PBEsol run on NiCoCu (I4mm) finished: volume = 11 Å³/atom